- initially bare TiN(100), with N replaced by O at 8.4 per nm², recoil ejection of TiO from the surface, kick along the outward normal to the group TiO as a whole with ligands that it shared with its neighbours, which has 2 Ti-N, 2 Ti-O and 4 O-Ti bonds to the surface and whose Ti lies 0.36 Å below the highest atom, 0.71 nm² cell at 0 K, one trajectory after a recoil of 10.32 eV: r2SCAN molecular dynamics restoring force on TiO at 110.12 fs 0.95 eV/Å, restoring force on TiO at 149.42 fs 0.41 eV/Å, restoring force on TiO at 197.08 fs 0.18 eV/Å